First-principles data

With r2SCAN+rVV10, we obtain for orthorhombic Sr₂GaSnBi [No. 59] a calculated band gap of 0.00 eV.